crystal  theory  result
K2NiF4-type Ba2ZrS4(001) on trigonal SiO2(01-11)  r2SCAN+rVV10  smallest cross-interface atomic separation 2.09 Å
H-phase Ti2AlN(0001) on trigonal CaCd2P2(0001)  r2SCAN+rVV10  smallest cross-interface atomic separation 2.54 Å; potential step due to the interface dipole 1.60 eV
cubic LaMg2(111) on orthorhombic LaFeO3(110)  r2SCAN+rVV10  smallest cross-interface atomic separation 1.96 Å; potential step due to the interface dipole -0.0781 eV
hexagonal MgB2(0001) on trigonal SnSe2(0001), coincidence cell 2  r2SCAN+rVV10  smallest cross-interface atomic separation 2.34 Å; potential step due to the interface dipole -1.02 eV